Formula; Space group; Theory; Remark; Formation energy per atom [eV/atom]; measured
Hg2 Pd1 Ta1; P4/mmm; HSE06; doubtful: it includes the strain energy of another functional's geometry; 0.3; -
Al1 Hf2; I4/mmm; HSE06; -; -0.3; -
F1 Mn1 Te5; P-1; HSE06; doubtful: it includes the strain energy of another functional's geometry; -0.5; -
C4 W1 Zr4; I4/m; PBEsol; -; -0.7; -
Li1 Ni5; R32; MS0; doubtful: it includes the strain energy of another functional's geometry; 0.0; -
Cd1 Li2 Se3 Si1 Te1; Cm; MACE-MPA-0 (machine-learned potential); -; -0.7; -
ZrPd3Si5; Imm2; PBEsol; -; -0.4; -
ordered HgMnSe0.5Te1.5; P3m1; PBEsol; -; 0.0; -
GeZnO2; P4mm; LAK; doubtful: it includes the strain energy of another functional's geometry; -1.2; -
AgLi2PSe4; I-42m; PET-MAD-S 1.6+D3(BJ) (machine-learned potential); -; -0.7; -
AgC6F5; Cmcm; rev-vdW-DF2; -; -0.6; -
Br6 Pb1 Pd1; R-3m; HSE06; doubtful: it includes the strain energy of another functional's geometry; -0.6; -
Al2 W1 Zn1; Pmm2; vdW-DF-cx; -; 0.0; -
F1 Si1 Sr1; R-3m; LDA; -; -2.4; -
Ag1 Ga1; Pm-3m; rSCAN; -; 0.1; -
Al3 Co1 Hf2; Cmmm; r2SCAN; -; -0.3; -
ordered ZrSe0.5S0.5; Ama2; optB88-vdW; doubtful: it includes the strain energy of another functional's geometry; -1.5; -
Co2 Fe6 Mn1 Ni1; P4mm; PBEsol; -; 0.0; -
BeMnTe2; I-42d; LDA; -; 0.0; -
Cu4 Nb2 Ti3; P-3m1; SevenNet-l3i5 (machine-learned potential); -; 0.0; -
Ir1 Nb3; Pm-3n; PBEsol; -; -0.4; -
C1 Ge6 Pb1 Si6; R3m; r2SCAN; -; 0.3; -
Ba1 In2 O4; P21/m; PBEsol; -; -2.0; -
Cd3 Hg1 Se5 Sn1; R3m; PBEsol; -; -0.4; -
CrMoN2; P4/mmm; optB88-vdW; -; -0.6; -
Se2 Sn1; P63/mmc; r2SCAN+D3(BJ); -; -0.2; Se2 Sn1 (P-3m1): formation enthalpy = -124.7 kJ/mol (298 K)
In4Ga2AlP7; R3m; WC; doubtful: it includes the strain energy of another functional's geometry; -0.3; -
Mg1 O6 Si1 Y2; R-3; LDA; doubtful: it includes the strain energy of another functional's geometry; -3.5; -
Au9 Co2 Mn1; P4/mmm; PET-OMat-S (machine-learned potential); -; 0.1; -
Al2 Sn4 Sr3; C2/m; r2SCAN; -; -0.6; -
C2 Co1 Rh4 Sc3; P4/mbm; PBE; -; -0.4; -
ordered Hf0.25Zr0.25Ti0.5O2; Cm; SevenNet-0 (machine-learned potential); -; -3.2; -